PBE gives LiRh (P-6m2) a density of 6.812 g/cm³, a mean distance to the nearest neighbour of 2.665 Å, a lattice constant a of 2.665 Å, a lattice constant c of 4.354 Å and a mean distance from the Rh site to its 12 nearest neighbours of 2.665 Å. Experimentally, it has a = 2.649, c = 4.357 Å (WC type). PBE predicts that orthorhombic ordered Zr0.5Ti0.5Si (Pmmm) has a density of 4.956 g/cm³, a mean distance to the nearest neighbour of 2.714 Å, a lattice constant a of 3.792 Å, a lattice constant b of 3.883 Å, a lattice constant c of 4.443 Å and a mean distance from the Zr site to its 12 nearest neighbours of 2.862 Å. LDA predicts that monoclinic InBAl2P4 (Pm) has a density of 3.373 g/cm³, a mean distance to the nearest neighbour of 2.188 Å, a lattice constant a of 5.393 Å, a lattice constant b of 3.697 Å, a lattice constant c of 7.493 Å and a β of the conventional cell of 90.09 °. PBE predicts that 4H-ZnS (P6_3mc) has a density of 4.006 g/cm³, a mean distance to the nearest neighbour of 2.358 Å, a lattice constant a of 3.848 Å, a lattice constant c of 12.60 Å and a shortest distance from Zn to another atom of 2.357 Å. In experiments on it, a = 3.82, c = 12.48 Å (4H). In experiments on ZnS (wurtzite, P63mc), the density is 4.0859 g/cm³ (298 K, X-ray diffraction). PBE gives monoclinic ordered Ga0.5Sc0.5N (Cm) a density of 4.531 g/cm³, a mean distance to the nearest neighbour of 2.005 Å, a lattice constant a of 11.85 Å, a lattice constant b of 3.388 Å, a lattice constant c of 5.987 Å and a β of the conventional cell of 119.5 °. PBE gives monoclinic GaAl2N2Sb (P2_1) a density of 4.954 g/cm³, a mean distance to the nearest neighbour of 2.066 Å, a lattice constant a of 6.041 Å, a lattice constant b of 5.626 Å, a lattice constant c of 6.146 Å and a β of the conventional cell of 118.6 °. PBEsol gives tetragonal RuCoPtRh (P4mm) a density of 14.53 g/cm³, a mean distance to the nearest neighbour of 2.580 Å, a lattice constant a of 2.664 Å, a lattice constant c of 7.372 Å and a mean distance from the Rh site to its 12 nearest neighbours of 2.687 Å. r2SCAN predicts that monoclinic ordered GaP0.2As0.6Sb0.2 (Cm) has a density of 5.166 g/cm³, a mean distance to the nearest neighbour of 2.438 Å, a lattice constant a of 13.39 Å, a lattice constant b of 4.046 Å, a lattice constant c of 9.901 Å and a β of the conventional cell of 119.5 °. PBEsol gives CuGaZn (Pmmm) a density of 7.018 g/cm³, a mean distance to the nearest neighbour of 2.485 Å, a lattice constant a of 2.660 Å, a lattice constant b of 4.184 Å, a lattice constant c of 4.224 Å and a mean distance from the Zn site to its 4 nearest neighbours of 2.496 Å. PBE gives Ti (Im-3m) a density of 4.603 g/cm³, a mean distance to the nearest neighbour of 2.820 Å, a lattice constant a of 3.256 Å and a shortest distance from Ti to another atom of 2.820 Å. In the lab, it shows a density of 4.32 g/cm³ (β, bcc, high-temperature phase, actual measurement temperature unclear) and a = 3.33 Å (β (bcc)). PBEsol predicts that HgMnTe2 (P-3m1) has a density of 8.257 g/cm³ and a mean distance to the nearest neighbour of 2.866 Å. PBEsol predicts that rhombohedral NaBrF2 (R-3m) has a density of 3.174 g/cm³, a mean distance to the nearest neighbour of 2.029 Å, a lattice constant a of 5.527 Å, a lattice constant c of 8.360 Å and a mean distance from the Br site to its 2 nearest neighbours of 1.967 Å.